Computed values

We ran HISS on the (11-20) surface of rhombohedral MgCo4Ga3 (space group R-3m) (film 6.1 angstroms in thickness) and found that its net moment is 0.84 μB/atom. When the (110) surface of tetragonal IrNiCu2 (space group P4mm) (film 3.7 angstroms in thickness) is calculated with MGGAC, the net moment is 0.51 μB/atom.